[G0W0@r²SCAN (with r²SCAN's spin-orbit coupling added)] zircon-type ScAsO4 (I41/amd): computed least direct gap by G0W0 with spin-orbit coupling = 6.92 eV, computed excess of the least direct gap over the band gap by G0W0 with spin-orbit coupling = 0.00 eV
[r²SCAN] Al₈F₄₈InK₈Na₇Rb₈ (Fm3̄m, No. 225): hole self-trapping energy = 1.72 eV, depth of the self-trapped hole's level = 3.48 eV
[r²SCAN] Ca2SnGeS4 (P31): formation energy = -1.36 eV per atom
[r²SCAN+rVV10] AgSe₄Ta₂₈Te₄ (P4̄2m, No. 111): bulk modulus = 99 GPa
[r²SCAN] N₈TeTi₆Zr₂ (Cmmm, No. 65): volume = 13.5 Å³ per atom
[r²SCAN] Nd₂Pt₂Th (C2/m, No. 12), H interstitial defect (remark: 4f moments left out): binding energy of one added H atom = 1.01 eV, volume that one added H atom takes up = 1.9 Å³, change of the cell's net moment with one H atom added = -0.73 μB
[r²SCAN] Cu₃LiO₄ (P2/m, No. 10) (remark: the magnetic order is undecided): magnetic moment = 0.00 μB per atom
[HSE06] Hf₂N₂O₃Ti (Cmc2₁, No. 36): computed least direct gap = 3.65 eV
[HSE06] KSbTe (P2₁/m, No. 11): computed band gap = 0.27 eV
[r²SCAN] AuInS₄Zn₂ (R3̄m, No. 166): computed band gap = 2.00 eV
[r²SCAN] N₄Nb₃Ta (P6̄, No. 174), (224̄1) surface: surface energy = 2.77 J/m²
[r²SCAN+rVV10] AsAuKLa (P4/mmm, No. 123): shear modulus = 21 GPa, Young's modulus = 54 GPa
[r²SCAN+U, at the ground state's structure] Cs₃I₆Y (P2₁/c, No. 14): estimated depth of Ce³⁺'s 5d level below the conduction band = 1.00 eV
[a learned potential, harmonic, on a structure that the potential relaxed and DFT didn't] Br₄Ge₂Se₄Si (P222, No. 16): lowest optical phonon at Γ (negative if imaginary) by a learned potential = 24 cm⁻¹, highest phonon at Γ without the LO shift by a learned potential = 488 cm⁻¹, lowest phonon among the waves that double the cell (negative if imaginary) by a learned potential = -14 cm⁻¹, most imaginary phonon (negative, or 0 if there is none) by a learned potential = -14 cm⁻¹, top of the phonon spectrum by a learned potential = 507 cm⁻¹
[r²SCAN] CCaHf₄N₄ (R3̄m, No. 166), (101̄10) surface (remark: on (1 0 −1 10), N next to Ca, H to Ca and N): barrier to splitting adsorbed NH3 in r2SCAN = 0.68 eV, transition-state energy for splitting NH3 in r2SCAN = -0.22 eV
[r²SCAN+rVV10] Ac₂F₂Si (P3̄m1, No. 164): volume = 24.8 Å³ per atom
[SCAN (on a learned potential's structures, which DFT didn't relax again where its forces were small, with any size correction from that potential's own relaxations)] Ca₂MnO₅Zn (Ima2, No. 46), ion: Cu, by: interstitial, directions: 1 (remark: here with no correction for the supercell's size): migration barrier for interstitial Cu along the easiest path = 0.45 eV
[r²SCAN+rVV10] InSe₂Tl (I4̄2d, No. 122), (101) surface: surface energy = 0.38 J/m²
[r²SCAN] (H3O)3Cd3(HCl)3I6ClF2 (Cm): bulk modulus = 11 GPa
[r²SCAN] Al₇CuZr₄ (P3̄m1, No. 164), (101̄3) surface: surface energy = 1.81 J/m²
[r²SCAN] CuHgPd₆RhRuSc₁₀ (P4mm, No. 99): formation energy = -0.77 eV per atom
[HSE06] Ga₂InTe₃ (C2/m, No. 12): computed band gap = 1.53 eV
[r²SCAN+rVV10] Al₁₆O₂₃ (P1, No. 1): magnetic moment = 0.00 μB per atom
[GW (G0W0@r²SCAN)] Al₂GaInP₄ (Pmn2₁, No. 31), start: r²SCAN: computed band gap = 2.44 eV